First-principles data

- O2/a-SiO2 (4.1 F nm⁻²), molecular adsorbate, areal density 0.69 nm⁻²: r²SCAN+rVV10 (remark: one small patch, and a learned potential made the glass; the surface is metastable, as it has a lower form) shortest nonbonded distance from adsorbate O to surface O 2.93 Å, largest change in O-O bond length on adsorption 0.001 Å